CsNaPtSb2 in Cmcm; r2SCAN+rVV10; absolute value of the nuclear quadrupole coupling constant of sodium 2.14 MHz; highest NQR transition frequency for Na 1.15 MHz; Sb-site Vzz 21.4 ×10²¹ V/m²; EFG asymmetry parameter η at the Sb site 0.29; absolute value of the nuclear quadrupole coupling constant of antimony 281 MHz; highest NQR transition frequency for Sb 83.0 MHz
Cu2Ga2HfNi2Ti in P-4m2; r2SCAN; absolute value of the nuclear quadrupole coupling constant of titanium 5.48 MHz; highest NQR transition frequency for Ti 1.18 MHz; Ni-site Vzz 0.77 ×10²¹ V/m²; EFG asymmetry parameter η at the Ni site 0.83; absolute value of the nuclear quadrupole coupling constant of nickel 3.00 MHz; highest NQR transition frequency for Ni 1.67 MHz
CrNa3Se6V2 in C2/m; r2SCAN; absolute value of the nuclear quadrupole coupling constant of vanadium 6.96 MHz; highest NQR transition frequency for V 1.36 MHz
CaLaCu in I4mm; r2SCAN+rVV10; absolute value of the nuclear quadrupole coupling constant of lanthanum 32.7 MHz; highest NQR transition frequency for La 7.00 MHz; Cu-site Vzz 0.64 ×10²¹ V/m²; EFG asymmetry parameter η at the Cu site 0.00; absolute value of the nuclear quadrupole coupling constant of copper 3.39 MHz; highest NQR transition frequency for Cu 1.69 MHz
La3Ag4Sn2Ge2 in Immm; r2SCAN; absolute value of the nuclear quadrupole coupling constant of germanium 34.3 MHz; highest NQR transition frequency for Ge 5.36 MHz
Ca2V(HPO4)2(PO4)·H2O in C2/c; r2SCAN+U; absolute value of the nuclear quadrupole coupling constant of vanadium 10.2 MHz; highest NQR transition frequency for V 2.10 MHz
Mg2InSn2 in P4/mbm; r2SCAN; absolute value of the nuclear quadrupole coupling constant of indium 203 MHz; highest NQR transition frequency for In 33.8 MHz; Sn-site Vzz 11.3 ×10²¹ V/m²; EFG asymmetry parameter η at the Sn site 0.81
MoN2 (molybdenum dinitride) in P63/mmc; r2SCAN; absolute value of the nuclear quadrupole coupling constant of nitrogen 3.32 MHz; highest NQR transition frequency for N 2.49 MHz